Within r2SCAN, orthorhombic SnPd (at 300 kelvin) is found to have a median mean free path of heat-carrying phonons of 13 nm, a median group velocity of heat-carrying phonons of 2.0 km s⁻¹ and a median heat-carrier lifetime of 6.4 ps.